DFT results

formula & symmetry & system & theory & remark & result \\
\hline
bixbyite indium oxide & - & complex formed by a substitutional Hf impurity at the In site and an In vacancy, charge -1, spin 1/2, on the In site with 6 O at a mean 2.18 Å and the In site with 6 O at a mean 2.19 Å, about C1 symmetry, nucleus: O with 4 In at 2.16 to 2.22 Å, 2.66 Å from the atom with the most spin & PBEsol on HSE06 geometries & this charge is never the stable one; the sign means little, as η is near 1 & quadrupolar coupling constant χ of oxygen-17 -1.29 MHz \\
amorphous SiO2 on amorphous InGaZnO4 & - & O vacancy with 2 N in place of 2 O beside it (charge 0; 1.0 Å into the amorphous InGaZnO4 from the interface; nearest its centre are In at 2.1 Å, In at 2.5 Å and N at 2.5 Å) in a stack & PBEsol on HSE06 geometries & atoms' shifts narrowly missed their lab check; one small model of the interface; includes a wider rearrangement of the stack & initial-state In 3d binding energy shift due to the defect, for a single atom 2.1 Å from the defect centre 0.39 eV; initial-state In 3d binding energy shift due to the defect, for a single atom 2.5 Å from the defect centre 0.24 eV; initial-state Zn 2p binding energy shift due to the defect, for a single atom 2.6 Å from the defect centre -0.03 eV; initial-state O 1s binding energy shift due to the defect, for a single atom 2.9 Å from the defect centre -0.43 eV; initial-state O 1s binding energy shift due to the defect, for a single atom 3.1 Å from the defect centre -0.39 eV; initial-state Si 2p binding energy shift due to the defect, for a single atom 3.3 Å from the defect centre -0.57 eV \\
SiHCl$_3$* → SiHCl$_2$* + Cl* on the Si-terminated NbSi$_2$(10$\bar{1}$2) surface with 7.8 CH$_3$/nm² preadsorbed & - & periodic surface cell of 1.53 square nanometres & r2SCAN+rVV10//rev-vdW-DF2 & not checked against measurements; the surface itself rearranges; may include a further rebuilding of the surface & ΔE$_{rxn}$ (species adsorbed separately) -0.08 eV \\
wurtzite GaN & P63mc & P on N's site next to interstitial Be, charge +2, atom: Be with 3 N at 1.70 Å and 6 Ga at 2.27 to 2.59 Å, part of the defect & r2SCAN ΔSCF & such values missed their lab check, which had only other elements; functionals differ on Be's initial-state shifts & initial-state term of ΔE$_B$(Be 1s) (reference: Be on the Ga site, defect charge -1) 3.05 eV; final-state screening term in ΔE$_B$(Be 1s) relative to Be_Ga(q = -1) -0.09 eV \\
aminated monoclinic HfO2(001), with 3.8 bridging NH2 and 3.8 bridging OH per nm² & - & band of the O-H stretch of hydrogen-bonded OH bonded to two Hf (one mode per cell) at the reacting site before the step N-H* + SiMe3(NMe2) → N-SiMe3* + HNMe2, 1.1 nm² cell & rev-vdW-DF2 & not checked against measurements & infrared intensity per cell for polarization perpendicular to the surface 1.2 km/mol \\
TiO$_2$(101) (anatase, clean surface) & - & Si atom (bonded to 3 H and N; one of 3 alike) of intact adsorbed trisilylamine, coverage 0.86 × 10¹⁴ cm⁻² & PBEsol ΔSCF on r2SCAN+rVV10 geometries & its lab check passed, but had no case like this; at best metastable, as a reacted form is lower & binding energy E$_b$ of the silicon 2p3/2 level with respect to the vacuum level of the surface without adsorbates (calibrated to one measured line) 106.72 eV \\
3C-silicon carbide & - & substitutional vanadium impurity at the Si site, total spin moment of 0 μB in the +1 charge state and 1 μB in the 0 charge state & HISS & such values missed their lab check & PL FWHM (0 K, electron capture, initial charge +1) 0.45 eV; emission linewidth at 0 K for hole capture by the 0 charge state 0.43 eV \\
amorphous indium gallium oxide with an atomic In:Ga ratio of 2:1 & - & O atom (bonded to 1 In and 2 Ga; to 2 In and 2 Ga without the defect; 2.84 Å from the defect) at interstitial H (charge -1; as a hydroxyl; nearest metals Ga at 2.4 Å, In at 2.6 Å, Ga at 2.8 Å, In at 3.0 Å and In at 3.1 Å) & r²SCAN & such values missed their lab check; a learned potential made the glass; metals trap two of the electrons, and in HSE06 such forms are almost never as stable as charge +1 & ¹⁷O quadrupolar coupling constant C_Q 4.54 MHz; EFG asymmetry parameter η 0.70 \\
iridium (Ir) & Fm$\bar{3}$m & cleavage fracture on a (111) plane decorated with Sn_Ir substitutional defects, 3.91 Sn atoms/nm² (1 per 4 primitive surface cells), charge-neutral supercell, cleaved between atomic layers 2.22 Å apart & r²SCAN & this method missed its lab check & E$_{seg}$ per Sn atom (bulk → relaxed cleavage surface, negative values weaken cohesion) -1.77 eV; relative change in relaxed cleavage energy compared with the pristine crystal -22.0 % \\
MgZnO2 & Pmc21 & B on Mg's site, an ordered alloy & r²SCAN & - & Bader charge on B for defect charge state q = +1 2.41 e \\
clean α-quartz SiO$_2$(0001) closed with siloxane bridges & - & one impact of a neutral 25 eV Ar atom, at normal incidence, lateral offsets 1.66 Å from O at the top and 1.59 Å from O 0.2 Å down from the top, surface at 0 K & PBEsol on r2SCAN geometries & not checked against measurements; a longer run might end differently; one trajectory, not a mean & lasting energy change of the relaxed slab holding the Ar and whatever left it, at rest, relative to the untouched slab and the free projectile 2.05 eV \\
ZrO$_2$:(Sc,Cl) in the polar Pca2₁ phase, 3.12% cation-site Sc and 1.56% anion-site Cl & - & stress-free cell, one SQS of composition Zr$_{31}$ScO$_{63}$Cl, uniform +P to -P reversal, polar ↔ spacer layers & r²SCAN & not checked against measurements & energy difference between the reversed and initial states at fixed dopant positions 26.8 meV per formula unit; spontaneous polarization P$_s$ (half the switched charge along c) 47.3 μC/cm2 \\
the reaction HCl* → Cl* + H* on Ni(111) & - & - & optB88-vdW//rev-vdW-DF2 & not checked against measurements & ΔE$_{rxn}$ (species adsorbed separately) -1.63 eV \\
diamond cubic silicon & Fd$\bar{3}$m & complex formed by a substitutional Au dopant and a substitutional Te dopant, charge 0, spin 1/2, about Cs symmetry, nucleus: Si with 3 Si at 2.32 Å and 1 Au at 2.35 Å, 2.35 Å from the atom with the most spin & HSE06 & rough, as it's sensitive to the k-mesh; the isotropic part lacks core polarization & ²⁹Si principal hyperfine coupling constant (smallest in magnitude) 20.5 MHz; middle principal silicon-29 HFC value by magnitude 21.4 MHz; ²⁹Si principal hyperfine coupling constant of largest magnitude 23.0 MHz \\
reaction Hf(N(CH3)2)3(Cp)* → Hf(cyclo[CCHCHCHCH])(N(CH3)2)3* + H* on Hf/N-terminated HfN(100) & - & - & harmonic transition-state theory on r2SCAN+rVV10//rev-vdW-DF2 & the same calculation in rev-vdW-DF2 missed its lab check on barriers; an adsorbate's ring lies on the surface, and has nearly left its metal & log₁₀(k_−1/s⁻¹), reverse step, per site with θ = 1 for each reacting adsorbate, T = 300 °C -7.7 \\
gaseous Dy(C10H10F7O2)3(bipy) (C10H10F7O2 has SMILES CC(C)(C)C(=O)C=C([O-])C(F)(F)C(F)(F)C(F)(F)F) & - & from the P21/c crystal, 4 f.u. per primitive cell & rev-vdW-DF2 & - & dipole moment μ 9.08 D; d$_{avg}$(Dy–O) 2.314 Å; d$_{avg}$(Dy–N) 2.537 Å \\